Simulation summary

When manganese titanium antimonide (MnTiSb2) (space group P-3m1) (constrained to the MnHfSb2 lattice) is calculated with TASK, the total magnetic moment per atom is 1.25 μB/atom.
We ran MGGAC on WNiCoCu (space group F-43m) (remark: doubtful) and found that its total magnetic moment per atom is 0.50 μB/atom.
When Cr3MnSe8 (space group R-3m) (-1.5% biaxial strain in the (0001) plane) is calculated with vdW-DF2, the total magnetic moment per atom is 0.81 μB/atom.
When the Hf-Fe-In compound Hf2Fe2In (space group P4/mbm) (constrained to the Ti2Fe2In lattice) is calculated with TM, the total magnetic moment per atom is 0.49 μB/atom.
We ran hybrid DFT (HSE06) on rubidium lithium chromium iodide (Rb2LiCrI6) (space group P-3m1) (-1.5% (0001) biaxial strain) and found that its total magnetic moment per atom is 0.30 μB/atom.
We ran rVV10 on MnC18N5H16O4 (space group P-1) ([001] axis strained uniaxially by +1.5%) (remark: doubtful: the cell isn't fully relaxed) and found that its total magnetic moment per atom is 0.09 μB/atom.
When BaLaFeTaO6 (space group I-4) ([100] axis strained uniaxially by -1.6%) is calculated with DFT (PBEsol), the total magnetic moment per atom is 0.40 μB/atom.
We ran vdW-DF-C09 on CdMn3Se2Te2 (space group R3m) (at a pressure of 2 GPa) (remark: not the ground state) and found that its total magnetic moment per atom is 1.87 μB/atom.
We ran DFT (r2SCAN) on the Mn-Ni compound MnNi2 (space group P21/m) ([100] axis strained uniaxially by -1.5%) (remark: doubtful: the cells may be in different spin or electronic states, so their differences needn't come from the stated change) and found that its total magnetic moment per atom is 0.03 μB/atom.
We ran DFT (PBEsol) on Mn3TeO8 (space group P2) and found that its total magnetic moment per atom is 0.75 μB/atom.
We ran DFT (PBEsol) on the Mn-Rh-Cu compound Mn2Rh5Cu (space group I4/mmm) (remark: not the ground state) and found that its total magnetic moment per atom is 0.00 μB/atom.
We ran vdW-DF-cx on the Co-Pt-Ni compound CoPt2Ni8 (space group C2/m) (+1% (010) biaxial strain) and found that its total magnetic moment per atom is 0.66 μB/atom.
When Ti2Si2O7 (space group C2/m) ([010] axis strained uniaxially by +1.5%) is calculated with DFT (r2SCAN) (remark: doubtful: it relaxed to a cell whose proportions differ from the given one's by over 8%), the total magnetic moment per atom is 0.18 μB/atom.
When manganese carbide (Mn5C3) (space group I4/mcm) (constrained to the Mn5B3 lattice) is calculated with DFT (PBEsol) (remark: doubtful: a control may not isolate what it is meant to, or may not be quite as described), the total magnetic moment per atom is 0.84 μB/atom.
When iron cobalt oxide (FeCoO4) (space group Imm2) (constrained to the FeIrO4 lattice) is calculated with DFT (r2SCAN), the total magnetic moment per atom is 0.33 μB/atom.
We ran DFT (LDA) on ScFe6Ge4 (space group R-3m) (spins 120° order) and found that its total magnetic moment per atom is 0.00 μB/atom.
We ran DFT (PBEsol) on the Mn-Sn compound Mn3Sn (space group Fm-3m) ([001] axis strained uniaxially by -1.5%) (remark: not the ground state) and found that its total magnetic moment per atom is 1.71 μB/atom.
We ran DFT (LDA) on manganese mercury telluride (MnHgTe2) (space group R-3m) (all spins aligned parallel) and found that its total magnetic moment per atom is 0.73 μB/atom.
We ran DFT (PBEsol) on the Ag-Co-Al compound Ag5CoAl4 (space group P4/mmm) and found that its total magnetic moment per atom is 0.13 μB/atom.
When barium hafnium manganese oxide (Ba3HfMn2O9) (space group P-3m1) is calculated with DD-r²SCANH, the total magnetic moment per atom is 0.00 μB/atom.
We ran DFT (r2SCAN) on the Co-Cu-Ni compound Co3CuNi4 (space group P4/mmm) (constrained to the Co3CuAl4 lattice) and found that its total magnetic moment per atom is 1.09 μB/atom.
We ran r²SCAN-L on ruthenium iron phosphide (RuFeP2) (space group P21/m) (+1% (001) biaxial strain) and found that its total magnetic moment per atom is 0.09 μB/atom.
When the Np-Sn compound NpSn3 (space group P4/mmm) (+1% (100) biaxial strain) is calculated with DFT (r2SCAN), the total magnetic moment per atom is 0.00 μB/atom.
We ran WC on FePd4Ni4 (space group I4/mmm) (+3% biaxial strain in the (110) plane) and found that its total magnetic moment per atom is 0.79 μB/atom.